First-principles data

At the rev-vdW-DF2 level, the band of the symmetric C-H stretch of CH3 bonded to N (2 modes per cell) at the reacting site after the step O-SiMe3* + Sn(NMe2)4 → O-Sn(NMe2)3* + SiMe3(NMe2) (earlier: SiMe3(NMe2) binds at O-H and loses NMe2 as HNMe2) on hydroxylated α-cristobalite SiO2(101) (single silanols, 4.9 OH/nm²) (cell area 1.6 nm²) (remark: such values missed their lab check in r2SCAN+rVV10; the product may have lower forms) shows a harmonic wavenumber (intensity-weighted mean) of 2886 cm-1.